{"formula": "monolayer SnS contacted by Nb₂CS₂", "xc": "r2SCAN+rVV10", "ideal work of separation (unrelaxed) [J/m^2]": 0.408, "height of the monolayer above the substrate surface [angstrom]": 3.00, "work function Φ of the contact [eV]": 5.80, "shift of the vacuum level caused by the 2D overlayer [eV]": -0.877}
{"formula": "W(100) [Im3̄m]/Pd₅B₂(201) [C2/c], lattice match 4", "xc": "r2SCAN+rVV10", "ideal work of separation [J/m^2]": 4.88, "minimum interfacial distance [angstrom]": 2.23, "ΔΦ (W relative to Pd₅B₂) [eV]": -0.354}
{"formula": "AlPO₄(0001) [P3₁21]/GaPO₄(0001) [P3₁21] junction", "xc": "r2SCAN+rVV10 with HSE06 band edges", "VBO (AlPO₄ − GaPO₄) [eV]": -0.00575, "CBO (AlPO₄ − GaPO₄) [eV]": 1.12}
{"formula": "Nb₃Pt(100) [Pm3̄n]/GeSe(001) [Pnma]", "xc": "r2SCAN+rVV10", "minimum interfacial distance [angstrom]": 2.49, "interface dipole [eV]": -0.0850}
{"formula": "2D heterostructure PtO₂/SnS₂", "xc": "r2SCAN+rVV10", "interlayer binding energy per unit area [meV Å⁻²]": 15.1, "vdW gap width [angstrom]": 2.98, "interface dipole [eV]": 0.113}
{"formula": "MgNZr₃", "sg": "Pm3̄m, no. 221", "xc": "DFT-r2SCAN", "shear elastic modulus [GPa]": 70, "elastic modulus [GPa]": 179}
{"formula": "ZnS(110) [F4̄3m]/Mg₂Ge(111) [Fm3̄m] junction, lattice match 3", "xc": "r2SCAN+rVV10 with HSE06 band edges", "VBO (ZnS − Mg₂Ge) [eV]": -1.92, "CBO (ZnS − Mg₂Ge) [eV]": 1.06}
{"formula": "2D heterostructure W₀.₅Mo₀.₅Se₂/PtS₂", "xc": "HSE06 with r2SCAN's spin-orbit shift", "calculated Eg(PtS₂) [eV]": 2.62, "calculated Eg(Mo₀.₅W₀.₅Se₂) [eV]": 1.76}
{"formula": "P63/mmc InGaO3(0001) on P63/mmc InSe(0001)", "xc": "r2SCAN+rVV10", "ideal work of separation [J/m^2]": 0.294, "minimum interfacial distance [angstrom]": 3.03, "interface dipole [eV]": 0.606}
{"formula": "PbSn0.75Ti0.25O3/CaSnO3 on PbSn0.75Ti0.25O3(001)", "xc": "a dielectric-dependent hybrid with spin–orbit coupling", "remark": "this method failed a lab check: barrier for electrons", "CBO (CaSnO₃ − PbSn₀.₇₅Ti₀.₂₅O₃) [eV]": -0.0893}
{"formula": "Be₂F₁₇H₄Li₂Lu₃NNa", "sg": "R3, no. 146", "xc": "DFT-r2SCAN", "E_form [eV/atom]": -3.22}
{"formula": "BeF₂(101̄0) [P3₁21]/InGaZnO₄(112̄0) [R3m]", "xc": "r2SCAN+rVV10", "ideal work of separation [J/m^2]": 1.17, "minimum interfacial distance [angstrom]": 1.58, "interface dipole [eV]": 1.55}
{"formula": "GeNi₃Ta₂", "sg": "P6₃/mmc, no. 194", "case": "partner: sapphire(0001)", "xc": "r2SCAN+rVV10", "work of adhesion to sapphire(0001) (r2SCAN+rVV10) [J/m^2]": 2.45, "r2SCAN+rVV10 adhesion-to-cohesion ratio on (0001) sapphire": 0.45}
{"formula": "P63/mmc InSe(0001) on Pnnm InS(100)", "xc": "r2SCAN+rVV10", "ideal work of separation [J/m^2]": 0.113, "minimum interfacial distance [angstrom]": 3.49, "interface dipole [eV]": 0.0669}
{"formula": "Rh(001)/Ga₂O₃(010) (β-gallia type) interface", "xc": "r2SCAN+rVV10", "remark": "this method failed a lab check: a work of adhesion's change between two substrates", "ideal work of separation [J/m^2]": 2.51, "min(W_sep, 2γ_metal) [J/m^2]": 2.51, "wetting angle [degrees]": 101}
{"formula": "LiPd(101̄1) [P6̄m2]/GaN(101̄0) [P6₃mc]", "xc": "r2SCAN+rVV10", "remark": "this method failed a lab check: work of separation", "ideal work of separation [J/m^2]": 1.90}